Simulation summary

non-crystalline InGaZnO4, O atom (bonded to 2 In and 1 Ga; to 3 In and 1 Ga without the defect; 3.59 Å from the defect) at interstitial H (charge -1; as a hydroxyl; nearest metals Ga at 2.5 Å, Ga at 2.7 Å, In at 2.7 Å, Zn at 2.7 Å and Ga at 2.8 Å) by LAK on r2SCAN geometries (remark: such values missed their lab check; a learned potential made the glass; it may ionize in a larger cell; metals trap two of the electrons, and in HSE06 such forms are almost never as stable as charge +1; includes a lasting rearrangement of the glass) → ¹⁷O NMR quadrupolar coupling parameter C_Q 4.54 MHz